Calculated properties

| crystal | system | functional | remark | result |
|---|---|---|---|---|
| amorphous multicomponent oxide with In, Ga and Zn cations in a mole ratio of 1:3:2 | O atom (bonded to 1 In and 3 Zn; 2.70 Å from the defect) at an O vacancy (charge 0; the missing O was bonded to 1 Ga and 3 Zn; nearest metals Zn at 1.4 Å, Ga at 1.6 Å, Zn at 2.0 Å, Zn at 2.0 Å and Ga at 3.1 Å) | LAK on r2SCAN geometries | such values missed their lab check; a learned potential made the glass; the sign means little, as η is near 1 | ¹⁷O quadrupole coupling C_Q (eQV_zz/h) -2.18 MHz |
| gaseous GeF(OH)⁻ | doublet, anion of: fluoro(hydroxo)germanium | ωB97X-D3(BJ) | - | zero-point energy 0.383 eV |
| amorphous In-Ga-Zn oxide (In:Ga:Zn = 2:1:3) | O atom (bonded to 1 In, 1 Ga and 1 Zn at 1.86 to 2.17 Å), defect-free, quenched sample 1 | HSE06 on r2SCAN geometries | such values missed their lab check; a learned potential made the glass | ¹⁷O quadrupole coupling C_Q (eQV_zz/h) 2.97 MHz |
| amorphous In-Ga-Zn oxide (In:Ga:Zn = 2:1:1) | O atom (bonded to 2 Ga and 1 Zn; 2.90 Å from the defect) at an O vacancy (charge 0; the missing O was bonded to 2 In and 2 Zn; nearest metals Zn at 1.6 Å, Zn at 1.9 Å, In at 2.1 Å, In at 2.5 Å and Ga at 3.4 Å) | LAK on r2SCAN geometries | such values missed their lab check; a learned potential made the glass | ¹⁷O quadrupole coupling C_Q (eQV_zz/h) 3.85 MHz |
| melt-quenched amorphous InGaZnO4 (quench rate 3 K/ps) | O atom (bonded to 2 In and 1 Ga; 2.77 Å from the defect) at interstitial H (charge +1; as a hydroxyl; nearest metals Zn at 2.3 Å, Ga at 2.4 Å, Zn at 2.4 Å, In at 2.6 Å and Zn at 2.7 Å) | DFT-r2SCAN | such values missed their lab check; a learned potential made the glass | ¹⁷O quadrupole coupling C_Q (eQV_zz/h) 4.21 MHz; electric field gradient asymmetry parameter 0.34 |
| hydroxylated α-Al2O3(0001), with 15.3 bridging OH per nm² | gain peak (mostly the antisymmetric deformation of CH3 bonded to C) in the infrared difference spectrum (after less before, reacting groups only, field normal to the surface, 20 cm-1 line width) of the step O-H* + Hf(MeCp)2Me(OMe) → O-Hf(MeCp)2(OMe)* + CH4, 1.4 nm² cell | r2SCAN+rVV10 | such values missed their lab check in r2SCAN+rVV10; the product may have lower forms | harmonic vibrational frequency 1476 1/cm |
| Al0.75Sc0.25N, layered hexagonal, buckling suppressed by constraint, B dopant on 8.33% of cation sites | film constrained in plane to the (0001) net of the wurtzite phase, equibiaxial strain -3%, alloy modeled by one Al32Sc12B4N48 SQS | DFT-r2SCAN | not checked against measurements | energy difference from the wurtzite film, E − E_film(wurtzite) 347.6 meV per formula unit |
| Ta(NMe2)5 adsorbed on hydroxylated monoclinic ZrO2(-111), with 4.5 bridging OH per nm² | coverage 0.75 per nm², reacted: TaC10H31N5 (with H from the surface, on O) | HSE06-D3//r2SCAN+rVV10 | not checked against measurements; other products may be lower | adsorption energy of the reacted state relative to the gas-phase molecule (negative if exothermic) -2.25 eV |
| gas-phase dissociation AlMe2(acac) → AlMe2 + acac | acac: acetylacetonato | B2GP-PLYP-D3(BJ)//ωB97X-D3(BJ) | not checked against measurements | D_0 6.01 eV |
| Si(111) with a single hydrogen atom chemisorbed on each first-layer silicon atom | etch step (*Si)3Si• + CH2F2(g) → (*Si)3SiF + CH2F(g) (the dangling bond taking F from CH2F2), periodic slab with a lateral area of 1.15 nm² | HSE06-D3(BJ)//r2SCAN+rVV10 with a ωB97M-V cluster correction | not checked against measurements | reactant adsorption energy (negative if bound) -0.16 eV; reaction energy from separated reactants to separated products -0.61 eV; energy of the adsorbed products relative to the separated reactants -0.75 eV; E_des of the gaseous product 0.14 eV |
| α-quartz O2Si | arsenic replacing silicon, charge 0, spin 1/2, about C2 symmetry, nucleus: Si with 4 O at 1.61 to 1.62 Å, 3.09 Å from the atom with the most spin, mean of 2 alike | DFT-HSE06 | this charge is never the stable one; the isotropic part lacks core polarization | ²⁹Si principal hyperfine coupling constant (smallest in magnitude) 1.26 MHz; middle principal silicon-29 HFC value by magnitude 5.60 MHz; ²⁹Si A-tensor eigenvalue of greatest magnitude 6.09 MHz |
| 4H-CSi | iron replacing silicon, lowest-energy configuration for each charge state | DFT-r2SCAN | the spin is unsure; not checked against measurements | charge-state +1 relaxation volume, Fermi level pinned to the valence band edge 1.7 Å³; defect relaxation volume in charge state +1 at E_F = E_CBM 2.0 Å³; sensitivity of the defect formation energy to biaxial tensile strain in the (001) plane, charge state +1, electron chemical potential at the VBM -11 meV/%; strain sensitivity of the charged-state formation energy at the VBM, q = +1, uniaxial tensile stress along [100], signed per unit tensile strain -4 meV/% |